Calculated properties

Task: estimate the PET-OMat-S (machine-learned potential) result for SnCd3Se4 (space group P2/c, #13).
Answer: shear modulus (Hill average) 24.57 GPa, Young's modulus (Hill average) 64.12 GPa, highest zone-centre vibration of the computed cell 140.2 cm⁻¹, energy relative to the I4/mmm order -2.763 meV/atom, Poisson's ratio (Hill average) 0.305 and longitudinal speed of sound in a polycrystal 3.677 km/s

Q: What does PET-OMat-S+D3(BJ) (machine-learned potential) give for double perovskite La2FeCoO6 (space group R-3, #148) (ε_[0001] = -1.5%, uniaxial)?
A: The volume is 11.5 Å³/atom.

Q: What does DFT (PBEsol) give for Mn6Cu2In (space group Immm, #71) (remark: not the ground state; doubtful)?
A: The bulk modulus is 214 GPa.

Q: What does SevenNet-l3i5 (machine-learned potential) give for Fe6Co2Pt3Ni (space group Amm2, #38)?
A: The bulk modulus is 195 GPa.

Task: estimate the PBEsol+D3(BJ) result for InGeP (space group P3m1, #156) (under biaxial strain of +0.75% in the (0001) plane).
Answer: volume 24.2 Å³/atom

Q: What does DFT (r2SCAN) give for Ag4WO5 (space group I4/m, #87) (under biaxial strain of -1% in the (001) plane)?
A: The energy relative to the unstrained cell is 1.476 meV/atom and the mean in-plane stress, positive in tension is -1.375 GPa.

Task: estimate the MACE-MPA-0 (machine-learned potential) result for HfPdPb (space group F-43m, #216) (remark: without LO-TO splitting).
Answer: highest zone-center phonon frequency 149 cm-1

Task: estimate the HSE06+D3(BJ) result for Sn4SSe6Te (space group P3m1).
Answer: formation energy -0.41 eV/atom

Q: What does DFT (PBEsol) give for Cu2In3Sb2 (space group C2/m, #12)?
A: The volume is 21.5 Å³/atom.

Q: What does DFT (r2SCAN) give for BaEu4Y4 (space group I4/mmm)?
A: The volume is 38.8 Å³/atom.

Task: estimate the DFT (PBEsol) result for BaSiO3 (space group P212121, #19) (under biaxial strain of +2.4% in the (001) plane, other dimensions fixed).
Answer: median energy of the optical transitions 10.52 eV, energy relative to the unstrained cell 7.567 meV/atom and mean in-plane stress, positive in tension 3.274 GPa

Task: estimate the HSE12s result for Sc8ZrN6 (space group R-3, #148).
Answer: density of states within about 0.4 eV of the Fermi level 0.289 states/eV per atom

Task: estimate the DFT-LDA result for C12H12Cl4CuN2 (space group P-1, #2) (remark: doubtful: it includes the strain energy of another functional's geometry).
Answer: formation energy -0.20 eV/atom

In experiments on SiO2 (amorphous, fused silica), the band gap is 9.0 eV (298 K).
Task: estimate the DFT (PBEsol) result for SiO2 (space group Pnma).
Answer: calculated band gap 5.42 eV

Task: estimate the DFT (r2SCAN) result for TiIn7 (space group Fm-3m).
Answer: density 7.510 g/cm³, mean distance to the nearest neighbour 3.217 Å, lattice constant a 9.098 Å and mean distance from the In site to its 12 nearest neighbours 3.217 Å

Task: estimate the hybrid DFT (HSE06) result for ordered Li3As0.5P0.5 (space group P-6m2, #187).
Answer: calculated band gap 1.19 eV

Q: What does OFR2 give for SiSbTe3 (space group Cm, #8) (63% unlike-species pairs, Cm ordering)?
A: The density of states within about 0.4 eV of the Fermi level is 0.375 states/eV per atom.

Q: What does r2SCAN+D3(BJ) give for C4F6 (space group R-3m) (+3% biaxial strain in the (0001) plane, other dimensions held) (remark: without LO-TO splitting)?
A: The highest zone-center phonon frequency is 2386 cm-1.

Task: estimate the hybrid DFT (HSE06) result for Y2O (space group P-3m1, #164).
Answer: density of states within about 0.2 eV of the Fermi level 0.771 states/eV per atom and mean Fermi velocity 3.655 10⁵ m/s

Task: estimate the MACE-MPA-0 (machine-learned potential) result for Nb2Cu3Ti (space group P63/mmc, #194).
Answer: formation energy 0.03 eV/atom

Task: estimate the AM05 result for Mg2ScMoO6 (space group C2/m, #12).
Answer: calculated band gap 0.00 eV

Q: What does r2SCAN+D3(BJ) give for C4N5Se3 (space group P-1, #2)?
A: The volume is 14.6 Å³/atom.

Q: What does sX-LDA give for Pt2In (space group Fm-3m, #225) (pressure: 15 GPa) (remark: doubtful: it includes the strain energy of another functional's geometry)?
A: The enthalpy relative to the P63/mmc structure is 420.3 meV/atom.

Q: What does HSE12 give for RbSrSb (space group P63/mmc) (on the lattice of KSrSb)?
A: The calculated band gap is 1.29 eV.

Task: estimate the DFT (PBEsol) result for Pb2Sn2MgSe5 (space group R3m, #160) (lattice fixed to that of Pb2Sn2MgS5).
Answer: density of states within about 0.2 eV of the Fermi level 0.057 states/eV per atom

Task: estimate the SevenNet-0 (machine-learned potential) result for Y2Zr6SO (space group Fm-3m, #225) (remark: without LO-TO splitting).
Answer: highest zone-center phonon frequency 373 cm-1

Q: What does BEEF-vdW give for Hf3WSi2C6 (space group P3m1)?
A: The formation energy is 0.03 eV/atom.

Task: estimate the vdW-DF-cx result for Fe3CoPtNi7 (space group Pmm2).
Answer: calculated band gap 0.00 eV

Q: What does HSE06+D3 give for MoF6 (space group P-31m, #162)?
A: The calculated band gap is 6.04 eV.

Task: estimate the DFT (PBEsol) result for Be4ZnSe5 (space group I-4m2, #119).
Answer: calculated smallest direct gap 2.423 eV

Task: estimate the DFT (PBEsol) result for ordered Cd0.875Zn0.125Se0.125Te0.875 (space group R3m, #160) (under biaxial strain of +2% in the (0001) plane).
Answer: energy relative to the unstrained cell 5.776 meV/atom and mean in-plane stress, positive in tension 1.431 GPa

Task: estimate the LDA (VWN) result for PtLi7 (space group Fm-3m, #225).
Answer: calculated band gap 0.00 eV